Calculated properties

full-Heusler Fe2MnGe / DFT-PBE (remark: not the ground state) / crystal density: 8.628 g/cm³ / mean nearest-neighbour distance: 2.464 Å / lattice constant a: 5.690 Å / mean Fe-site bond distance (CN = 8): 2.464 Å
orthorhombic Co7W (space group No. 25) / DFT-PBE / crystal density: 10.84 g/cm³ / mean nearest-neighbour distance: 2.473 Å / lattice constant a: 2.582 Å / b lattice parameter: 4.063 Å / length of lattice vector c: 8.709 Å / mean W-site bond distance (CN = 12): 2.570 Å
CsAuCuCl3 (space group Ama2) / DFT-PBE / crystal density: 4.329 g/cm³ / mean nearest-neighbour distance: 2.548 Å / lattice constant a: 5.932 Å / b lattice parameter: 14.01 Å / length of lattice vector c: 9.224 Å / mean distance between the Cl site and its first-shell neighbors: 2.623 Å
tetragonal MnCdO3 (space group No. 140) / DFT-PBE / crystal density: 6.761 g/cm³ / mean nearest-neighbour distance: 1.993 Å / lattice constant a: 5.310 Å / length of lattice vector c: 7.503 Å / mean Cd-site bond distance (CN = 8): 2.491 Å
spinel zinc thiochromite / DFT-PBEsol / crystal density: 4.099 g/cm³ / mean nearest-neighbour distance: 2.332 Å / lattice constant a: 9.880 Å / mean Cr-site bond distance (CN = 6): 2.373 Å [lab value: density = 4.04 g/cm³ (kalininite), a = 9.92 Å (spinel)]
orthorhombic AlBi2ScO6 (space group No. 44) / DFT-PBE / crystal density: 7.407 g/cm³ / mean nearest-neighbour distance: 2.055 Å / lattice constant a: 3.255 Å / b lattice parameter: 11.60 Å / length of lattice vector c: 6.958 Å / mean Bi-site bond distance (CN = 4): 2.312 Å
tetragonal Pt3Co2Fe2 (space group No. 107) / DFT-PBE / crystal density: 14.46 g/cm³ / mean nearest-neighbour distance: 2.567 Å / lattice constant a: 2.733 Å / length of lattice vector c: 25.04 Å / mean Pt-site bond distance (CN = 12): 2.736 Å
monoclinic indium(III) oxide (space group No. 12) / DFT-PBE / crystal density: 6.384 g/cm³ / mean nearest-neighbour distance: 2.088 Å / lattice constant a: 13.30 Å / b lattice parameter: 3.425 Å / length of lattice vector c: 6.550 Å / cell angle beta (conventional cell): 104.5 ° [lab value: In2O3 (D5_3, Ia-3): density = 7.179 g/cm³]